Simulation summary

Within r²SCAN, Zr at the Σ5 (310)[001] symmetric tilt grain boundary in fcc Al (substituting for Al 3.0 Å from the boundary plane, one solute atom per 1.01 nm²) (remark: this method missed its lab check; may depend on the cell's size) is found to have an E_seg vs. substitutional solute in bulk Al (E_seg < 0: segregation favored) of -0.05 eV.